With r²SCAN, we obtain for the 119Sn Mössbauer spectrum of Ga2In5Sn2 (C2/m) an isomer shift against CaSnO3 or SnO2 (Sn) of 2.68 mm/s, a quadrupole splitting (Sn) of -0.30 mm/s, a field gradient Vzz (Sn) of 3.57 ×10²¹ V/m² and a field gradient's asymmetry (Sn) of 0.24.
With r²SCAN, we obtain for the 119Sn Mössbauer spectrum of Mn3O24P6Sn (P1) an isomer shift against CaSnO3 or SnO2 (Sn) of -0.37 mm/s, a quadrupole splitting (Sn) of -0.13 mm/s, a field gradient Vzz (Sn) of 1.35 ×10²¹ V/m² and a field gradient's asymmetry (Sn) of 0.95.
Calculations on the 119Sn Mössbauer spectrum of Ca3Pd3Sn (Cmcm) with r²SCAN yield an isomer shift against CaSnO3 or SnO2 (Sn) of 1.79 mm/s, a quadrupole splitting (Sn) of -0.48 mm/s, a field gradient Vzz (Sn) of 5.74 ×10²¹ V/m² and a field gradient's asymmetry (Sn) of 0.13.
With r²SCAN+rVV10, we obtain for the 119Sn Mössbauer spectrum of At2Sn2Te (R-3m) an isomer shift against CaSnO3 or SnO2 (Sn) of 3.74 mm/s, a quadrupole splitting (Sn) of -0.03 mm/s, a field gradient Vzz (Sn) of 0.41 ×10²¹ V/m² and a field gradient's asymmetry (Sn) of 0.00.
Calculations on the 119Sn Mössbauer spectrum of Ac2SnBr8 (C2/m) with r²SCAN+rVV10 yield an isomer shift against CaSnO3 or SnO2 (Sn) of 4.25 mm/s, a quadrupole splitting (Sn) of -0.47 mm/s, a field gradient Vzz (Sn) of 5.55 ×10²¹ V/m² and a field gradient's asymmetry (Sn) of 0.39.
With r²SCAN+rVV10, we obtain for the 119Sn Mössbauer spectrum of S2SnSr2Te2 (P21/m) an isomer shift against CaSnO3 or SnO2 (Sn) of 1.56 mm/s, a quadrupole splitting (Sn) of -0.45 mm/s, a field gradient Vzz (Sn) of 5.28 ×10²¹ V/m² and a field gradient's asymmetry (Sn) of 0.36.
With r²SCAN, we obtain for the 119Sn Mössbauer spectrum of NiCuSn2 (P-3m1) an isomer shift against CaSnO3 or SnO2 (Sn) of 1.92 mm/s, a quadrupole splitting (Sn) of -0.67 mm/s, a field gradient Vzz (Sn) of 8.14 ×10²¹ V/m² and a field gradient's asymmetry (Sn) of 0.00.
Calculations on the 119Sn Mössbauer spectrum of O8P2SnSr (C2/c) with r²SCAN yield an isomer shift against CaSnO3 or SnO2 (Sn) of -0.18 mm/s, a quadrupole splitting (Sn) of 0.46 mm/s, a field gradient Vzz (Sn) of -5.39 ×10²¹ V/m² and a field gradient's asymmetry (Sn) of 0.39.
Calculations on the 119Sn Mössbauer spectrum of CoInLa2Sn (P4/mmm) with r²SCAN yield an isomer shift against CaSnO3 or SnO2 (Sn) of 2.06 mm/s, a quadrupole splitting (Sn) of 0.84 mm/s, a field gradient Vzz (Sn) of -10.2 ×10²¹ V/m² and a field gradient's asymmetry (Sn) of 0.00.
Calculations on the 119Sn Mössbauer spectrum of BrF2KSn (P21/m) with r²SCAN+rVV10 yield an isomer shift against CaSnO3 or SnO2 (Sn) of 3.65 mm/s, a quadrupole splitting (Sn) of 1.82 mm/s, a field gradient Vzz (Sn) of -21.8 ×10²¹ V/m² and a field gradient's asymmetry (Sn) of 0.23.
Calculations on the 119Sn Mössbauer spectrum of Ni2SnTi2 (Cmmm) with r²SCAN yield an isomer shift against CaSnO3 or SnO2 (Sn) of 1.69 mm/s, a quadrupole splitting (Sn) of 1.53 mm/s, a field gradient Vzz (Sn) of -17.3 ×10²¹ V/m² and a field gradient's asymmetry (Sn) of 0.63.
With r²SCAN+rVV10, we obtain for the 119Sn Mössbauer spectrum of Cs4CaSn3Se9 (R3) an isomer shift against CaSnO3 or SnO2 (Sn) of 1.55 mm/s, a quadrupole splitting (Sn) of -0.92 mm/s, a field gradient Vzz (Sn) of 9.86 ×10²¹ V/m² and a field gradient's asymmetry (Sn) of 0.90.
Calculations on the 119Sn Mössbauer spectrum of Au2Ca2Sn (Immm) with r²SCAN yield an isomer shift against CaSnO3 or SnO2 (Sn) of 1.89 mm/s, a quadrupole splitting (Sn) of 0.75 mm/s, a field gradient Vzz (Sn) of -8.84 ×10²¹ V/m² and a field gradient's asymmetry (Sn) of 0.33.
Calculations on the 119Sn Mössbauer spectrum of ordered Ba0.5Sr0.5Pt2Sn (P-6m2) with r²SCAN yield an isomer shift against CaSnO3 or SnO2 (Sn) of 1.45 mm/s, a quadrupole splitting (Sn) of -1.23 mm/s, a field gradient Vzz (Sn) of 14.9 ×10²¹ V/m² and a field gradient's asymmetry (Sn) of 0.00.
With r²SCAN+rVV10, we obtain for the 119Sn Mössbauer spectrum of K2Sn2S5 (C2/c) an isomer shift against CaSnO3 or SnO2 (Sn) of 1.23 mm/s, a quadrupole splitting (Sn) of 0.49 mm/s, a field gradient Vzz (Sn) of -5.72 ×10²¹ V/m² and a field gradient's asymmetry (Sn) of 0.46.
Calculations on the 119Sn Mössbauer spectrum of MoO2Sn (P2/c) with r²SCAN yield an isomer shift against CaSnO3 or SnO2 (Sn) of 2.85 mm/s, a quadrupole splitting (Sn) of -1.31 mm/s, a field gradient Vzz (Sn) of 15.8 ×10²¹ V/m² and a field gradient's asymmetry (Sn) of 0.06.
With r²SCAN, we obtain for the 119Sn Mössbauer spectrum of BaSn(BO3)2 (R-3) an isomer shift against CaSnO3 or SnO2 (Sn) of -0.10 mm/s, a quadrupole splitting (Sn) of -0.08 mm/s, a field gradient Vzz (Sn) of 1.02 ×10²¹ V/m² and a field gradient's asymmetry (Sn) of 0.00.
With r²SCAN+rVV10, we obtain for the 119Sn Mössbauer spectrum of BaSn2Te4 (I422) an isomer shift against CaSnO3 or SnO2 (Sn) of 2.90 mm/s, a quadrupole splitting (Sn) of 0.26 mm/s, a field gradient Vzz (Sn) of -3.10 ×10²¹ V/m² and a field gradient's asymmetry (Sn) of 0.33.
Calculations on the 119Sn Mössbauer spectrum of Pd4AlSn (Pnma) with r²SCAN yield an isomer shift against CaSnO3 or SnO2 (Sn) of 1.64 mm/s, a quadrupole splitting (Sn) of -1.17 mm/s, a field gradient Vzz (Sn) of 13.8 ×10²¹ V/m² and a field gradient's asymmetry (Sn) of 0.35.
With r²SCAN, we obtain for the 119Sn Mössbauer spectrum of Ba4Ga5SnSr (P-6m2) an isomer shift against CaSnO3 or SnO2 (Sn) of 1.88 mm/s, a quadrupole splitting (Sn) of 0.10 mm/s, a field gradient Vzz (Sn) of -1.24 ×10²¹ V/m² and a field gradient's asymmetry (Sn) of 0.00.
With r²SCAN, we obtain for the 119Sn Mössbauer spectrum of NaO5SnV (C2/c) an isomer shift against CaSnO3 or SnO2 (Sn) of 0.09 mm/s, a quadrupole splitting (Sn) of 1.74 mm/s, a field gradient Vzz (Sn) of -21.0 ×10²¹ V/m² and a field gradient's asymmetry (Sn) of 0.06.
With r²SCAN, we obtain for the 119Sn Mössbauer spectrum of In3Sn2Sr2 (C2/m) an isomer shift against CaSnO3 or SnO2 (Sn) of 2.18 mm/s, a quadrupole splitting (Sn) of 0.60 mm/s, a field gradient Vzz (Sn) of -6.53 ×10²¹ V/m² and a field gradient's asymmetry (Sn) of 0.80.
With r²SCAN+rVV10, we obtain for the 119Sn Mössbauer spectrum of C32H16Cl2N8Sn (P-1) an isomer shift against CaSnO3 or SnO2 (Sn) of 0.25 mm/s, a quadrupole splitting (Sn) of -1.18 mm/s, a field gradient Vzz (Sn) of 14.2 ×10²¹ V/m² and a field gradient's asymmetry (Sn) of 0.13.
With r²SCAN, we obtain for the 119Sn Mössbauer spectrum of InPdSn (Fmmm) an isomer shift against CaSnO3 or SnO2 (Sn) of 2.25 mm/s, a quadrupole splitting (Sn) of 0.90 mm/s, a field gradient Vzz (Sn) of -10.2 ×10²¹ V/m² and a field gradient's asymmetry (Sn) of 0.61.
With r²SCAN, we obtain for the 119Sn Mössbauer spectrum of Pt3Rh3Sn2 (Pmmm) an isomer shift against CaSnO3 or SnO2 (Sn) of 1.45 mm/s, a quadrupole splitting (Sn) of -0.23 mm/s, a field gradient Vzz (Sn) of 2.47 ×10²¹ V/m² and a field gradient's asymmetry (Sn) of 0.93.
With r²SCAN+rVV10, we obtain for the 119Sn Mössbauer spectrum of MgSn2Br6 (C2/m) an isomer shift against CaSnO3 or SnO2 (Sn) of 3.96 mm/s, a quadrupole splitting (Sn) of 0.48 mm/s, a field gradient Vzz (Sn) of -5.21 ×10²¹ V/m² and a field gradient's asymmetry (Sn) of 0.81.
With r²SCAN+rVV10, we obtain for the 119Sn Mössbauer spectrum of CsKSnI4 (I4mm) an isomer shift against CaSnO3 or SnO2 (Sn) of 3.84 mm/s, a quadrupole splitting (Sn) of -0.05 mm/s, a field gradient Vzz (Sn) of 0.57 ×10²¹ V/m² and a field gradient's asymmetry (Sn) of 0.00.
With r²SCAN, we obtain for the 119Sn Mössbauer spectrum of SrAu4Ga2Sn (R-3m) an isomer shift against CaSnO3 or SnO2 (Sn) of 2.27 mm/s, a quadrupole splitting (Sn) of -0.01 mm/s, a field gradient Vzz (Sn) of 0.16 ×10²¹ V/m² and a field gradient's asymmetry (Sn) of 0.00.
With r²SCAN+rVV10, we obtain for the 119Sn Mössbauer spectrum of Se3Sn (P21/m) an isomer shift against CaSnO3 or SnO2 (Sn) of 3.17 mm/s, a quadrupole splitting (Sn) of 0.27 mm/s, a field gradient Vzz (Sn) of -2.89 ×10²¹ V/m² and a field gradient's asymmetry (Sn) of 0.89.
Calculations on the 119Sn Mössbauer spectrum of La2ZnSn (Fm-3m) with r²SCAN yield an isomer shift against CaSnO3 or SnO2 (Sn) of 2.01 mm/s and a quadrupole splitting (Sn) of 0.00 mm/s.
With r²SCAN, we obtain for the 119Sn Mössbauer spectrum of Ag4In3SnSr2 (P-4m2) an isomer shift against CaSnO3 or SnO2 (Sn) of 2.11 mm/s, a quadrupole splitting (Sn) of 0.90 mm/s, a field gradient Vzz (Sn) of -10.8 ×10²¹ V/m² and a field gradient's asymmetry (Sn) of 0.00.
With r²SCAN, we obtain for the 119Sn Mössbauer spectrum of CaSn2O2(PO4)2 (Fddd) an isomer shift against CaSnO3 or SnO2 (Sn) of 0.23 mm/s, a quadrupole splitting (Sn) of 2.79 mm/s, a field gradient Vzz (Sn) of -33.5 ×10²¹ V/m² and a field gradient's asymmetry (Sn) of 0.19.